DFT results

Task: estimate the PBEsol result for the C_{i}[0] defect in trigonal BaSi2 in P-3m1 (27-atom cell).
Answer: density of states within about 0.4 eV of the Fermi energy 0.394 states/eV per atom

Task: estimate the r2SCAN result for the (010) surface of Sc2CoSi2 in C2/m (5.9 Å film).
Answer: work function 4.0 eV

Q: What does TPSS give for V2GaC in R3m?
A: The density of states within about 0.4 eV of the Fermi energy is 0.534 states/eV per atom.

Q: What does r2SCAN give for the (100) Ti2Ni2CuAl5 surface in P4/mbm (8.7 Å film)?
A: The density of states within about 0.2 eV of the Fermi energy is 0.619 states/eV per atom.